First-principles data

## ordered CdTe₀.₂S₀.₈ in I4̄, no. 82, temperature: 300
Boltzmann equation in r2SCAN+rVV10 results
lattice thermal conductivity (κ_xx + κ_yy + κ_zz)/3 at 300 K (r2SCAN, BTE): 4.71 W/m·K
κ_lat along the lowest-conductivity axis (T = 300 K, BTE, r²SCAN): 4.13 W/m·K
ratio of largest to smallest principal lattice thermal conductivity at 300 K from the phonon Boltzmann equation at the r²SCAN level: 1.21
r2SCAN Boltzmann-equation mean phonon linewidth relative to frequency at 300 K: 1.48 %
fractional contribution of intermode tunnelling to κ_ph at T = 300 K from the phonon Boltzmann equation in r2SCAN: 2.28 %

## Li4Mg3Bi in Im-3m
r2SCAN+rVV10 results
magnetic moment: 0.00 Bohr magnetons per atom

## Ni₂Mg₂Ge in Immm, no. 71
DFT-r2SCAN results
volume: 15.1 Å^3/atom

## CdGdCsTe₃ in Cmcm, no. 63
Boltzmann equation in r2SCAN+rVV10 results
remark: without scattering by spins
ratio of largest to smallest principal lattice thermal conductivity at 300 K from the phonon Boltzmann equation at the r²SCAN level: 3.30
κ_lat along the lowest-conductivity axis (T = 300 K, BTE, r²SCAN): 0.45 W/m·K
isotropically averaged lattice contribution to the thermal conductivity at 300 K (vdW-corrected r2SCAN): 0.992 W/m·K

## BeCdS₂ in Pna2₁, no. 33
strained cells' levels (r2SCAN, without spin-orbit coupling) results
valence-band deformation potential: 1.6 eV

## InS (indium monosulfide) in P6₃/mmc, no. 194
DFT-HSE06 results
calculated minimum vertical gap between the valence and conduction bands: 1.46 eV
measured: InS (β, orthorhombic): smallest direct gap 2.58 eV

## Sc₅GeTe₄ in I4/m, no. 87
the Boltzmann equation for a metal (r2SCAN, scaled by Ziman's formula, with PBEsol's spin-orbit correction) results
Ziman resistivity ρ_e-ph at T = 77 K (r²SCAN plus SOC correction, if any): 7.06 uOhm cm

## RuPrO₃ in Pnma, no. 62
DFT-r2SCAN results
formation energy: -2.35 eV per atom